IrAsTe (Pca21); hybrid DFT (HSE06); calculated bandgap 1.35 eV
MoAlB4 (P6/mmm); OFR2; ΔH_f -0.15 eV/atom
ZrZnCuIn (F-43m); LDA+SOC; ΔH_f -0.19 eV/atom
InGeS3 (C2/m); TASK; CBM effective mass 0.34 m₀